DFT results

1. initially clean MgO(100) with 17.0 adsorbed HF molecules per nm², 1.41 nm² supercell: r²SCAN+rVV10 (remark: a rebuilt layer, which a real surface needn't reach; from a provisional projection) mean F-Mg ICOHP for added fluorine bonded to 3 Mg -1.22 eV, mean fluorine–magnesium bond order (ICOBI) for added fluorine bound to 3 Mg 0.10